{"compound": "SiTeS", "space_group": "C2/m", "method": "diffusion Monte Carlo on cohesion (with LDA's fixed nodes, against r2SCAN)", "correction by diffusion Monte Carlo to the cohesive energy [eV per atom]": 0.06}